* tetragonal La$_{4}$GeS$_{3}$ (I4/mmm): r2SCAN+rVV10 plasma frequency 3.73 eV, rms band velocity at the Fermi level 6.13 ×10⁵ m/s, interconnect figure of merit ρλ 22.4 ×10⁻¹⁶ Ω m², lowest Drude plasma frequency 3.45 eV, ω$_{p}$,max 3.87 eV, ρλ along the most favorable axis 21.1 ×10⁻¹⁶ Ω m²